Simulation summary

compound; space group; case; method; remark; spin density integrated over the atom's Voronoi cell [electrons]
3C-SiC; F-43m; Mo on Si's site, 3C polytype, charge +1, spin 1/2, about D2d symmetry, nucleus: Si with 4 C at 1.88 to 1.89 Å, 4.36 Å from the atom with the most spin, mean of 4 alike; r2SCAN on HSE06 geometries; -; 0.000
monoclinic HfO2; P21/c; Al on Hf's site next to Zr on Hf's site, charge 0, spin 1/2, about C1 symmetry, nucleus: Hf with 7 O at 2.04 to 2.29 Å, 2.29 Å from the atom with the most spin; PBEsol on HSE06 geometries; a lower, rearranged state exists; -0.010